Computed values

1. Cu2MgSiTe4 (space group I-42m): PBEsol (remark: doubtful) total (electronic + ionic) dielectric constant 12.8
2. Lu2O2Te (space group P-3m1), in the Lu2O2Se lattice: PBEsol (remark: doubtful) total (electronic + ionic) dielectric constant 13.2
3. BaAl2O4 (barium aluminum oxide) (space group C2), uniaxially strained by -2.4% along [001]: r2SCAN total (electronic + ionic) dielectric constant 11.8
4. CaGeO3 perovskite (space group Pnma), -0.75% biaxial strain in the (100) plane: PBEsol total (electronic + ionic) dielectric constant 18.2 [measured: CaGeO3 (perovskite, Pnma): static permittivity 25 (approximate, decompressed high-pressure phase, infrared reflectivity)]
5. Rb2AuBr (space group R-3m): r2SCAN total (electronic + ionic) dielectric constant 5.3
6. Cs2SnP2 (space group Ibam): PBEsol total (electronic + ionic) dielectric constant 12.1
7. Y2H2O2SeS (space group Pm): r2SCAN total (electronic + ionic) dielectric constant 9.8
8. Na3AuSe2 (space group R-3c), in the Na3AuS2 lattice: r2SCAN total (electronic + ionic) dielectric constant 7.0
9. InGaAl2Sb3As (space group Cm): r2SCAN (remark: doubtful) total (electronic + ionic) dielectric constant 13.7
10. α-PbO2-type titanium(IV) oxide: PBEsol total (electronic + ionic) dielectric constant 67.6 [measured: TiO2 (rutile, P42/mnm): static permittivity 90 (microwave substrate)]
11. Al2CO (aluminium monoxycarbide) (space group P-4m2): PBEsol (remark: doubtful) total (electronic + ionic) dielectric constant 11.6
12. Na4Be4AsP3 (space group I4mm), at 3 GPa: r2SCAN+D4 total (electronic + ionic) dielectric constant 11.1
13. K4ZnSb2 (space group R-3m), +2% biaxial (10-10) strain at constant perpendicular cell length: r2SCAN (remark: doubtful) total (electronic + ionic) dielectric constant 8.3
14. GaTaO4 (space group C2/m): r2SCAN total (electronic + ionic) dielectric constant 13.2
15. CaIn2SnO6 (space group R3): PBEsol total (electronic + ionic) dielectric constant 12.2
16. MgAl2Se4 (space group Fd-3m): PBEsol total (electronic + ionic) dielectric constant 11.7
17. Ca4H6BrCl (space group C2/m), +1.5% biaxial (010) strain at constant perpendicular cell length: PBEsol total (electronic + ionic) dielectric constant 15.0
18. FrK3Br4 (space group Cmmm): PBEsol total (electronic + ionic) dielectric constant 6.3
19. PNO (space group I2_12_12_1), [100] axis strained by +1.6%, remaining dimensions unchanged: PBEsol total (electronic + ionic) dielectric constant 6.3
20. Na2GeMoN4 (space group I-4), uniaxially strained by +1.6% along [001]: PBEsol total (electronic + ionic) dielectric constant 13.1
21. NaLi2AcP2 (space group P-3m1), -3% (0001) biaxial strain: r2SCAN total (electronic + ionic) dielectric constant 21.6
22. RbK2LaBr6 (space group R3): N12 total (electronic + ionic) dielectric constant 5.9
23. MgPb3S4 (space group C2/m): PBEsol (remark: doubtful) total (electronic + ionic) dielectric constant 61.5
24. K2Ba2BiSb (space group P-4m2), 1/1 superlattice: PBEsol (remark: doubtful) total (electronic + ionic) dielectric constant 10.0
25. Sr4SbBiO (space group I4mm): r2SCAN total (electronic + ionic) dielectric constant 17.7
26. scheelite lutetium vanadate: PBEsol total (electronic + ionic) dielectric constant 16.9
27. CdSiN2 (space group I-42d), +2.4% biaxial strain in the (001) plane, other dimensions held: LDA total (electronic + ionic) dielectric constant 12.3
28. Sr2OsH6 (space group Fm-3m): r2SCAN total (electronic + ionic) dielectric constant 9.6
29. K2LaYO4 (space group P2/m): r2SCAN total (electronic + ionic) dielectric constant 16.1
30. CsTlBr2 (space group R-3m): r2SCAN total (electronic + ionic) dielectric constant 10.3
31. Zn3MoO6 (space group R3), -2% (0001) biaxial strain: r2SCAN total (electronic + ionic) dielectric constant 25.5
32. Mg2SiO4 (dimagnesium silicate) (space group Fd-3m): r2SCAN total (electronic + ionic) dielectric constant 7.5 [measured: Mg2SiO4 (forsterite, Pnma): static permittivity 6.22 (298 K)]